* PbFI, sheet, -0.75% biaxial strain in its plane: SevenNet-l3i5 (machine-learned potential) softest optical mode frequency at q = 0 (negative if unstable) 37.95 cm⁻¹
* GaAl₂N₃ (space group No. 156): PBEsol+D3 average electron effective mass 0.37 mₑ